{"formula": "orthorhombic Y3CuO", "sg": "Cmcm", "xc": "DFT (r2SCAN)", "density ρ [g/cm³]": 5.64, "decomposition energy ΔEd (compound minus competing phases) [meV/atom]": 40, "E_coh [eV per atom]": 5.17, "total DOS at the Fermi energy [per eV per atom]": 0.68}
{"formula": "Ag2HgSiTe3Se", "sg": "Cm", "xc": "r2SCAN+rVV10", "density ρ [g/cm³]": 6.42, "decomposition energy ΔEd (compound minus competing phases) [meV/atom]": 45, "E_coh [eV per atom]": 2.91}
{"formula": "monoclinic ZnAs2", "observed": "density 5.08 g/cm³", "xc": "DFT (r2SCAN)", "density ρ [g/cm³]": 5.11, "decomposition energy ΔEd (compound minus competing phases) [meV/atom]": 53, "E_coh [eV per atom]": 2.56}
{"formula": "orthorhombic Sr3UN4", "sg": "Fmm2", "xc": "DFT (r2SCAN)", "density ρ [g/cm³]": 6.56, "decomposition energy ΔEd (compound minus competing phases) [meV/atom]": 24, "E_coh [eV per atom]": 5.01}
{"formula": "orthorhombic Ca2Pd2Ag", "sg": "Immm", "xc": "DFT (r2SCAN)", "density ρ [g/cm³]": 6.11, "decomposition energy ΔEd (compound minus competing phases) [meV/atom]": -36, "E_coh [eV per atom]": 3.66, "total DOS at the Fermi energy [per eV per atom]": 0.30}
{"formula": "orthorhombic Hf4N", "sg": "Cmce", "xc": "r2SCAN+rVV10", "density ρ [g/cm³]": 13.21, "decomposition energy ΔEd (compound minus competing phases) [meV/atom]": 4, "E_coh [eV per atom]": 7.23, "total DOS at the Fermi energy [per eV per atom]": 0.44}
{"formula": "tetragonal Ca2ScPt7As3", "sg": "I-4m2", "xc": "DFT (r2SCAN)", "density ρ [g/cm³]": 11.99, "decomposition energy ΔEd (compound minus competing phases) [meV/atom]": -16, "E_coh [eV per atom]": 5.36, "total DOS at the Fermi energy [per eV per atom]": 0.30}
{"formula": "orthorhombic Y3WO7", "sg": "Cmcm", "xc": "r2SCAN+U", "density ρ [g/cm³]": 6.50, "decomposition energy ΔEd (compound minus competing phases) [meV/atom]": 15}
{"formula": "Sr2MgTeO6", "sg": "C2/m", "xc": "DFT (r2SCAN)", "density ρ [g/cm³]": 5.67, "decomposition energy ΔEd (compound minus competing phases) [meV/atom]": -64, "E_coh [eV per atom]": 5.01}
{"formula": "Cu2ZnSiTe3S", "sg": "P1", "xc": "DFT (r2SCAN)", "density ρ [g/cm³]": 5.45, "decomposition energy ΔEd (compound minus competing phases) [meV/atom]": 45, "E_coh [eV per atom]": 3.27}
{"formula": "monoclinic Y3BiS6", "sg": "P21/m", "xc": "r2SCAN+rVV10", "density ρ [g/cm³]": 4.68, "decomposition energy ΔEd (compound minus competing phases) [meV/atom]": 21, "E_coh [eV per atom]": 5.32}
{"formula": "ZnSc2Se4 spinel", "xc": "DFT (r2SCAN)", "density ρ [g/cm³]": 4.70, "decomposition energy ΔEd (compound minus competing phases) [meV/atom]": 14, "E_coh [eV per atom]": 4.44}
{"formula": "tetragonal RbCd4Bi3", "sg": "P4/mmm", "xc": "DFT (r2SCAN)", "density ρ [g/cm³]": 7.24, "decomposition energy ΔEd (compound minus competing phases) [meV/atom]": 4, "E_coh [eV per atom]": 1.66, "total DOS at the Fermi energy [per eV per atom]": 0.09}
{"formula": "trigonal NaBiGeTe3", "sg": "P3m1", "xc": "r2SCAN+rVV10", "density ρ [g/cm³]": 6.25, "decomposition energy ΔEd (compound minus competing phases) [meV/atom]": 32, "E_coh [eV per atom]": 2.96}
{"formula": "tetragonal Gd4Te7", "sg": "P-4m2", "xc": "DFT (r2SCAN)", "density ρ [g/cm³]": 7.39, "decomposition energy ΔEd (compound minus competing phases) [meV/atom]": 42, "E_coh [eV per atom]": 4.38, "total DOS at the Fermi energy [per eV per atom]": 0.10}
{"formula": "α-TaO(PO4)", "xc": "DFT (r2SCAN)", "density ρ [g/cm³]": 5.84, "decomposition energy ΔEd (compound minus competing phases) [meV/atom]": 20, "E_coh [eV per atom]": 6.44}